Computed values

Compound & Symmetry & Case & Theory & Remark & Result & measured \\
\hline
rhombohedral GaSn$_{2}$Bi & #160 & - & r²SCAN+rVV10 & - & hyperbolic bandwidth 0.00 eV; CIELAB chroma 8; lightness in CIE L*a*b* colour space 70; red–green coordinate a* 3; b* -8; solar absorption efficiency of a flat surface 53 % & - \\
tetragonal VPt$_{8}$(2 1 1) & #139 & - & r²SCAN & - & specific surface energy 2.10 J/m2 & - \\
orthorhombic Tb$_{2}$TiO$_{5}$ & - & - & r²SCANh & without LO-TO splitting & ω$_{max}$(Γ) 874 cm^-1 & - \\
GeSi7 & P-43m & - & r²SCAN & - & high-frequency dielectric constant ε$_{∞}$ (r2SCAN) 12.04 & - \\
tetragonal YHfNi & #129 & - & r²SCAN+rVV10 & - & ratio of the second-largest to the largest principal plasma energy 1; solar absorption efficiency of a flat surface 50 %; visible light transmittance of a film 10 nm thick 28 %; plasmonic quality factor −ε$_{1}$/ε$_{2}$ at 633 nm 0.00; reflectivity at 633 nm 49 %; difference in reflectivity between polarization directions at a wavelength of 633 nm 1 points & - \\
rhombohedral Ba$_{4}$SI$_{3}$ & #166 & - & a learned potential, harmonic, on a structure that the potential relaxed and DFT didn't & - & frequency of the softest zone-centre optic mode with a machine-learning interatomic potential (negative when imaginary) 39 cm^-1; MLIP highest zone-center phonon frequency without the non-analytical correction 216 cm^-1; lowest phonon frequency at cell-doubling wavevectors from a machine-learning potential (negative if imaginary) 20 cm^-1; most negative phonon frequency (MLIP, 0 if no imaginary modes) 0 cm^-1; maximum phonon frequency (machine-learning potential) 221 cm^-1; mean phonon frequency ⟨ω⟩ (MLIP) 93 cm^-1 & - \\
Mg14FeVO16 & Pmmm & - & Boltzmann equation in r²SCAN+U & - & mean phonon Γ/ω at room temperature (r2SCAN+U BTE) 1.57 % & - \\
Mn3Fe3Ga2 & P-6m2 & (30-31) surface & r²SCAN & - & specific surface energy 1.65 J/m2 & - \\
orthorhombic SrTa$_{6}$O$_{16}$ & #38 & - & r²SCANh & - & computed energy gap 3.73 eV & - \\
hexagonal BaSr$_{3}$Mn$_{4}$O$_{12}$ & #187 & - & r²SCAN+U & - & B$_{0}$ 136 GPa & - \\
chalcopyrite CuGaTe$_{2}$ & - & - & r²SCAN & - & theoretical density 5.90 g cm⁻³; energy relative to competing phases -36 meV per atom; E$_{coh}$ 3.16 eV atom⁻¹ & density = 5.99 g/cm³ (chalcopyrite), cohesive energy = 3.239 eV per atom (heat of atomization) \\
monoclinic SrAl$_{4}$O$_{7}$ & #15 & - & HSE06 & - & formation energy -3.17 eV atom⁻¹ & - \\
hexagonal Ba$_{3}$(BO$_{3}$)As & #194 & - & derived from AMSET without the carriers' screening of phonons (r²SCAN's bands fitted to HSE06's, with spin-orbit coupling), and from the phonons' Boltzmann equation (r²SCAN+rVV10) & - & p-type zT_max at 900 K with κ$_{lat}$ extrapolated from 300 K 0.618 & - \\
CuAlTeS & Cc & - & r²SCANh & - & computed lowest direct bandgap 2.50 eV; computed SOC-corrected band gap 2.47 eV; theoretical density 4.62 g cm⁻³; energy relative to competing phases 45 meV per atom & - \\
orthorhombic VRh(2 0 1) & #65 & - & r²SCAN & - & specific surface energy 2.50 J/m2 & - \\
ZrSiTe4 & Cmc21 & temperature: 300, mass of: Si, mass: 118.7 & Boltzmann equation in r²SCAN+rVV10, with Si's mass set to 118.7 & - & orientation-averaged phonon thermal conductivity at room temperature from the Boltzmann transport equation using r²SCAN and a modified mass for one element 4.12 W/m·K; lattice thermal conductivity along the most conductive direction at room temperature (BTE, r2SCAN, atomic mass of one element changed) 8.09 W/m·K; κ$_{lat}$ along the lowest-conductivity axis (T = 300 K, BTE, r²SCAN, mass of one atomic species changed) 1.05 W/m·K; ratio of maximum to minimum directional lattice thermal conductivity at room temperature from the Boltzmann transport equation with r2SCAN and an altered atomic mass for one element 7.72; mean phonon thermal conductivity of the isotopically pure crystal at room temperature from the Boltzmann transport equation in r2SCAN, with the mass of one element altered 4.19 W/m·K; mean phonon Γ/ω at room temperature (r2SCAN BTE, atomic mass of one species altered) 1.30 % & - \\
tetragonal Ta$_{4}$W$_{3}$ & #139 & - & r²SCAN & - & net magnetic moment μ 0.00 μB per atom & - \\
NaCu4S4 & P-3m1 & - & r²SCAN with the coupling to phonons & - & Sommerfeld coefficient γ (r2SCAN, SOC-corrected where applicable) 6.30 mJ/(mol K²) & - \\
TaV3 & Fm-3m & - & r²SCAN & - & B$_{0}$ 154 GPa & - \\
rhombohedral Bi$_{6}$MoO$_{12}$ & #148 & - & the Bethe-Salpeter equation (on r²SCAN's bands) & - & BSE binding energy of the lowest singlet exciton 0.289 eV; oscillator strength of the first bright exciton along its strongest polarization direction 0.5 per nm³; first bright exciton's total oscillator strength 0.32 per nm³; E(first non-dark singlet) − E(S$_{1}$) 0.000 meV; E(first bright exciton) − E(S$_{1}$) 12 meV & - \\
orthorhombic Sc$_{3}$CuSi$_{2}$ & #62 & - & r²SCAN+rVV10 & - & hyperbolic bandwidth 0.00 eV; CIELAB chroma 6; lightness in CIE L*a*b* colour space 77; red–green coordinate a* 0.00; b* 6; plasma energy (minimum over polarisation directions) 1.76 eV & - \\
monoclinic Mg$_{2}$Ag$_{5}$Cd$_{5}$ & #12 & - & r²SCAN & - & net magnetic moment μ 0.00 μB per atom & - \\
monoclinic Ca$_{2}$TaMoO$_{6}$ & #11 & - & r²SCAN+U & - & thermal-conductivity-weighted median phonon mean free path Λ$_{50}$ at room temperature (Boltzmann transport, r2SCAN with Hubbard U) 28.5 nm; four-phonon contribution to the total scattering rate of heat-carrying phonons at room temperature (BTE, r2SCAN+U) 8.3 %; gain in phonon thermal conductivity at room temperature with a single isotope per element (r2SCAN with a Hubbard U) 0.47 % & - \\
AlGeTe3 & R-3 & - & r²SCAN+rVV10 & - & formation energy -0.30 eV atom⁻¹ & - \\
orthorhombic PtGeS & #29 & - & HSE06 & - & computed energy gap 1.42 eV & - \\
tetragonal ScRu$_{2}$Al & #123 & - & r²SCAN & - & computed energy gap 0.00 eV & - \\
D03 Ta3W & Fm-3m & - & the bands' velocities (r²SCAN, with PBEsol's spin-orbit correction) & - & ħω_p (r2SCAN, incl. any SOC correction) 8.16 eV & - \\
Sr4GeP4 & P-43n & - & r²SCAN+rVV10 & - & rigidity modulus 33 GPa; modulus of elasticity in tension 82 GPa & - \\
monoclinic Ca$_{2}$Pd$_{2}$Sn(1 0 0) & #15 & - & r²SCAN & - & specific surface energy 0.88 J/m2 & - \\
orthorhombic Ca$_{5}$Al$_{2}$Sb$_{6}$ & #55 & - & an independent-particle absorption spectrum (r²SCAN+rVV10, shifted to HSE06's gap) & - & computed blueshift of the optical absorption onset from the electronic band gap 0.44 eV; birefringence at 589 nm 0.050; refractive index at 589 nm 3.96 & - \\
monoclinic Na$_{2}$TeO$_{4}$ & #14 & - & r²SCAN+rVV10 & - & formation energy -1.60 eV atom⁻¹ & Na2TeO4 (phase not stated): formation enthalpy = -313 kcal/mol, or -1.94 eV/atom (298 K) \\
rhombohedral Rb$_{3}$CuTe$_{2}$ & #167 & - & Kwant, on bands from HSE06 with spin-orbit coupling & - & tunneling resistance-area product (RA) at zero bias 4.91 log₁₀ of Ω cm²; tunnelling current at a reverse bias of 0.3 V -2.5 log₁₀ of A/cm² & - \\